DFT results

Q: What does r2SCAN with HSE06 band edges give for a H interstitial in La4SiO8 (space group Pnma, #62)?
A: The trap level Et − Ev (+/−) is 3.30 eV and the trap depth Ec − Et (+/−) is 2.40 eV.

Q: What does DFT-HSE06 give for the (100) surface of La3SbO7 (space group Cmcm) (ending in La over 3 O, from the bulk band edges)?
A: The E_vac − E_CBM is -1.0 eV.

Task: estimate the DFT-r2SCAN result for a (0001)-oriented Cr2Sr3O8 surface (space group R-3m, #166) (Sr-terminated, with 3 O beneath).
Answer: isotropic part of the surface stress tensor (positive for tension) 0.9 N/m

Q: What does DFT-r2SCAN give for a (20-21)-oriented Rh6LaGe4 surface (space group P-6m2, #187) (RhGe-terminated, with Rh beneath)?
A: The electron work function is 4.4 eV.